Task: estimate the TPSS result for SrO2 (strontium peroxide) (space group Immm) (remark: doubtful: it includes the strain energy of another functional's geometry).
Answer: energy relative to the C2/c phase 11.63 meV per atom

Q: What does r2SCAN+D3(BJ) give for Se (selenium) (space group R-3)?
A: The energy relative to the C2/c phase is -47.25 meV per atom.